compound; symmetry; functional; refractive index extrapolated to infinite wavelength; clamped-ion dielectric permittivity ε(∞); optical constant n at 589 nm; birefringence Δn at long wavelengths; Δn(589 nm); direct-transition absorption onset at α = 1 × 10⁴ cm⁻¹ [eV]
Ca2 O3 Pd1; Immm; r2SCAN shifted to the HSE06 gap; 2.17; 4.71; 2.26; 0.176; 0.199; 3.42